DFT results

r2SCAN+rVV10 gives gold indium telluride (Au₂InTe₄) [I4₁/amd] an interband contribution to ε_2 at 3 eV of 10 and an interband contribution to ε_2 at 5 eV of 9.9.